Computed values

Formula; Space group; Case; Functional; Remark; Minimum Hf–O distance at maximum stress among atoms that are neighbors in the unstrained crystal [Å]; Longest Hf-O distance at maximum stress among pairs that are neighbours in the undeformed lattice [Å]; Minimum O–O distance at maximum stress among atoms that are neighbors in the unstrained crystal [Å]; max. O-O interatomic distance at max. stress (zero-strain neighbor list) [Å]
hafnium oxide (HfO2); P2_1/c; baddeleyite structure, axes a < b < c, β = 100°, in compression along [001], other stresses relaxed; r2SCAN; "the structure may change to another form before the highest stress; past the first instability in r2SCAN"; 2.05; 2.30; 2.65; 2.89